compound	space group	functional	bulk modulus [GPa]
Sn2O(CN2)	Pccn	r2SCAN+rVV10	31